At the HSE12s level, cubic intermetallic Ti5Ru3 (Im-3m) shows a bulk modulus of 207 GPa.
According to PET-OMat-S (machine-learned potential), cubic perovskite BaRuO3 (Pm-3m) (at 12 GPa) has a bulk modulus of 197 GPa.
At the PET-OMat-S (machine-learned potential) level, monoclinic intermetallic WNi2 (C2/m) shows a bulk modulus of 239 GPa.
According to PET-OMAD-S (machine-learned potential), trigonal Hf3Zr2NbN6 (hafnium zirconium niobium nitride) (P3m1) has a bulk modulus of 248 GPa.
At the PBEsol level, Sc2PtGa (P4/mmm) (remark: doubtful: differences from other cells or methods may come from unequal k-meshes, smearings or other settings) shows a bulk modulus of 112 GPa.
According to SevenNet-0 (machine-learned potential), cubic Ba2FePtO6 (barium iron platinum oxide) (Fm-3m) has a bulk modulus of 146 GPa.
According to r2SCAN, Cd3Zn5S6Te2 (P3m1) has a bulk modulus of 61 GPa.
According to PBEsol, cubic BaGeBr6 (Fm-3m) has a bulk modulus of 19 GPa.
According to PBEsol, monoclinic intermetallic MnFeCo3Ni3 (C2/m) has a bulk modulus of 200 GPa.
At the r2SCAN level, monoclinic Cs2SrZn2S4 (cesium strontium zinc sulfide) (C2/m) shows a bulk modulus of 29 GPa.
At the SevenNet-0 (machine-learned potential) level, tetragonal SrCuSe2 (strontium copper selenide) (P4/mmm) shows a bulk modulus of 45 GPa.
At the r2SCAN+rVV10 level, quaternary Heusler CrFeCoGe shows a bulk modulus of 217 GPa.
According to SevenNet-l3i5 (machine-learned potential), tetragonal ordered Zr0.5Ti0.5NiSi (P-4m2) has a bulk modulus of 161 GPa.
According to MACE-MPA-0 (machine-learned potential), monoclinic copper germanium selenide (Cm) has a bulk modulus of 52 GPa.
According to HSE03, tetragonal intermetallic LaCoAl6 (P4/mmm) has a bulk modulus of 91 GPa.
According to r2SCAN, tetragonal intermetallic Nb8Ru3Cu5 (P4mm) has a bulk modulus of 199 GPa.
At the PBEsol level, orthorhombic intermetallic Au9Li2Cu (Cmmm) shows a bulk modulus of 131 GPa.
According to PET-OMAD-S (machine-learned potential), Pt2Cu3Al2 (R3m) has a bulk modulus of 160 GPa.
At the MACE-MPA-0 (machine-learned potential) level, tetragonal intermetallic Sc2ZrPd (P4/mmm) shows a bulk modulus of 80 GPa.
At the r2SCAN level, trigonal ordered Cs0.5K0.5ZnBi (P-3m1) shows a bulk modulus of 22 GPa.
At the PBEsol level, rhombohedral CrGaB2O6 (R-3) shows a bulk modulus of 207 GPa.
At the MACE-MPA-0 (machine-learned potential) level, tetragonal intermetallic MoCo2Ti (I4/mmm) shows a bulk modulus of 192 GPa.
According to PET-OMat-S (machine-learned potential), MnFe2CoNi (P4mm) has a bulk modulus of 128 GPa.
According to PET-OMat-S (machine-learned potential), tetragonal intermetallic CaHf2Pt3 (P4/mmm) has a bulk modulus of 119 GPa.
At the LDA level, trigonal ZnHfN2 (zinc hafnium nitride) (P3m1) shows a bulk modulus of 214 GPa.
According to MACE-MPA-0 (machine-learned potential), tetragonal intermetallic CrNb4 (I4/m) has a bulk modulus of 193 GPa.
At the PET-OMat-S (machine-learned potential) level, orthorhombic Cu2GaBSe4 (Ama2) shows a bulk modulus of 69 GPa.
According to PBEsol, cubic potassium hexafluoropalladate(IV) (Fm-3m) has a bulk modulus of 20 GPa.
According to Stillinger-Weber (force field), HgZnS2 (P63mc) (on the lattice of HgZnSe2) has a bulk modulus of 54 GPa.
At the PET-OMat-S (machine-learned potential) level, ZnMg5Se4Te2 (P3m1) shows a bulk modulus of 41 GPa.
At the rev-vdW-DF2 level, tetragonal CsPb2F5 (cesium lead fluoride) (I4/mmm) shows a bulk modulus of 30 GPa.
According to PBEsol, tetragonal intermetallic MgZrCoRh (P-42m) (fixed MgZrRuRh cell) has a bulk modulus of 122 GPa.